First-principles data

rhombohedral LiCaCu₃Os₃O₁₂ (#148) by r2SCAN+U => G 83 GPa, elastic modulus (E) 216 GPa
orthorhombic Cs₂Mn₃S₄ (#72) by r2SCAN => G 18 GPa, elastic modulus (E) 44 GPa
alpha-MoO₃ (#62) by r2SCAN+rVV10 => G 49 GPa, elastic modulus (E) 116 GPa
monoclinic Al₂W₃N₆ (#8) by r2SCAN => G 208 GPa, elastic modulus (E) 508 GPa
orthorhombic CuMnSiO₄ (#22) by r2SCAN+U => G 58 GPa, elastic modulus (E) 151 GPa
rhombohedral Ti₁₅CrC₈ (#160) by PBEsol => G 70 GPa, elastic modulus (E) 180 GPa
monoclinic NaFe₅O₈ (#8) by r2SCAN+U => G 64 GPa, elastic modulus (E) 171 GPa
Co3Fe8O14(OH)2 (Cm) by r2SCAN+U => G 58 GPa, elastic modulus (E) 154 GPa
tetragonal TiTaFe₄Ge₂ (#123) by r2SCAN => G 99 GPa, elastic modulus (E) 244 GPa
tetragonal NbV₅In₂ (#115) by r2SCAN => G 50 GPa, elastic modulus (E) 132 GPa
Pb3Zn2S4 (R-3m) by r2SCAN+rVV10 => G 22 GPa, elastic modulus (E) 59 GPa
SiB5C (C2/m) by r2SCAN => G 191 GPa, elastic modulus (E) 438 GPa